First-principles data

Task: estimate the LDA (VWN) result for Hf2Pt12AlGa in I4/mmm (remark: doubtful: it includes the strain energy of another functional's geometry).
Answer: energy of mixing from HfPt6Ga and HfPt6Al in the P4/mmm structure 0.604 meV/atom

Q: What does r²SCAN+rVV10 give for the (001) facet of Nb4Au in C2/m (10.8 Å thick)?
A: The work function is 3.76 eV.

Task: estimate the HSE06 result for V_Mn^{×} in H2MnAsO5 in C2/c (36-atom supercell, elemental reference states) (remark: not the ground state; doubtful: it includes the strain energy of another functional's geometry).
Answer: defect formation energy 9.68 eV

Q: What does HISS give for Se_O (site 5 of 5) in Zn2In2O5 in R3m (1 out of 20)?
A: The calculated widest gap near the Fermi level is 2.369 eV and the calculated gap between filled and empty levels is 2.369 eV.
As measured, Zn2In2O5 (phase not stated) has a band gap of 2.9 eV (3.6e+20 carriers per cm³).

Task: estimate the BLYP result for LuScCF2 in C2/m (remark: doubtful: it includes the strain energy of another functional's geometry).
Answer: energy of formation -2.63 eV/atom

Task: estimate the PBEsol result for thallium cobalt trichloride in P6_3/mmc.
Answer: net moment 0.60 μB/atom

Task: estimate the r2SCAN result for the (010) facet of Zr2Ti3Ge4 in P2_1/c (3.4 Å thick).
Answer: density of states within about 0.2 eV of the Fermi level 1.049 states/eV per atom

Task: estimate the BEEF-vdW result for RhCoNiAl3 in P4mm.
Answer: calculated band gap 0.00 eV

Q: What does N12 give for the (11-20) facet of WTiSi2C4 in P3m1 (7.9 Å thick) (remark: doubtful: it includes the strain energy of another functional's geometry)?
A: The surface energy is 2.09 J/m2.

Task: estimate the PBEsol result for MgRuIrGe in F-43m.
Answer: bulk modulus 210 GPa

Q: What does LDA give for Ir5Co9 in P3m1?
A: The density of states within about 0.4 eV of the Fermi level is 1.228 states/eV per atom, the spin polarisation near the Fermi level is -6.39 % and the largest spin moment on one atom is 1.713 μB.

Task: estimate the r2SCAN result for the (001) facet of BaPdIn in C2/m (17.1 Å thick).
Answer: work function 2.23 eV